Calculated properties

At the PBEsol ΔSCF on r²SCAN+rVV10 geometries level, a C atom (in C2H5O; bonded to 3 H and C) of reacted Si(OEt)4 (split into C6H15O3Si (on Hf and O) and C2H5O (on Hf)) on monoclinic HfO₂ with a fluorinated (001) face carrying bridging fluorine at an areal density of 7.6 nm⁻² (surface concentration Γ = 0.95 nm⁻²) (remark: its lab check passed, but had no case like this; one of several forms of this termination; the surface is metastable, as it has a lower form; other products may be lower) shows a C 1s binding energy (referenced to the vacuum level of the adsorbate-free surface, calibrated to one measured line) of 290.16 eV. At the harmonic transition-state theory on RPBE//rev-vdW-DF2 level, HCOOH* dissociation to CHOH* + O* on Cl/Mo(321) with 7.2 Cl atoms/nm² (surface cell area 1.11 nm²) (remark: the layer rearranges into a higher form than its reference, and a lower one may exist; the reactant is unbound in this method, so this means little) shows a log10 of the rate constant of the forward reaction in s⁻¹ at 200 °C of 8.9, a log10 of the rate constant of the forward reaction in s⁻¹ at 300 °C of 9.6 and a log10 of the rate constant of the forward reaction in s⁻¹ at 400 °C of 10.2. According to r²SCAN on r²SCAN+rVV10 geometries, a C atom (bonded to 3 H and C; one of 2 alike) of intact adsorbed Hf(MeCp)2Me(OMe) on Ru(0001), with a quarter layer of O in hcp hollows (2×2) (coverage 0.57 per nm²) (remark: at best metastable, as a reacted form is lower) has a C Bader charge (ground state) of -0.05 e, a Bader atomic charge q(C) in the core-hole final state, hole charge counted of -1.13 e and a screening electrons gained by the adsorbate with the core hole (Bader count, which overstates charge transfer) of 0.42. At the HSE06 level, Cl(O)–Ge(Zr) in monoclinic ZrO₂ (charge 0, spin 1/2, on the O site with 3 Zr at a mean 2.09 Å, about C1 symmetry, nucleus: Zr with 6 O at 2.05 to 2.24 Å and 1 Cl at 2.44 Å, 4.57 Å from the atom with the most spin) (remark: this charge is never the stable one; the isotropic part is numerically unsure by about 3 MHz; the isotropic part lacks core polarization) shows a zirconium-91 principal hyperfine coupling (smallest in magnitude) of -7.64 MHz, an A(⁹¹Zr) principal value (middle in magnitude) of -8.03 MHz and a largest-magnitude principal value of the ⁹¹Zr hyperfine tensor of -14.1 MHz.